At the r2SCAN level, orthorhombic NbO(AsO4) in No. 33 shows a cell volume per atom of 15 Å3/atom.

At the r2SCAN level, rhombohedral MnFe3AuN4 in No. 160 shows a total magnetic moment per atom of 0.0 Bohr magnetons per atom.

According to r2SCAN+rVV10, cubic Cu4Zr3S8 in No. 212 (nonmagnetic calculation) has a formation energy per atom of -1.2 eV atom⁻¹.

At the r2SCAN level, the (10-11) hexagonal TiTcSi surface in No. 189 shows a surface formation energy of 2.8 J/m².

According to RPBE, the (010) orthorhombic Lu2NiSn6 surface in No. 65 has an energy of carbon adsorption with the revised Perdew–Burke–Ernzerhof (RPBE) functional of 2.61 eV, a CH3 adsorption energy (RPBE) of 0.44 eV and a RPBE adsorption energy of C relative to that of CH3 of 2.17 eV.

According to r2SCAN+rVV10, the (10-14) rhombohedral SrTi(BO3)2 surface in No. 148 has a surface formation energy of 0.9 J/m².

At the r2SCAN level, the (041) face of orthorhombic LaO(O2) in No. 63 shows a surface formation energy of 0.7 J/m².

At the derived from HSE06, and from the study of self-trapping (r2SCAN+rVV10, with the carrier's self-interaction removed) level, hexagonal Cs2TcO3F3 in No. 186 shows a theoretical bandgap minus the depth of the self-trapped hole (STH) level of 1.87 eV.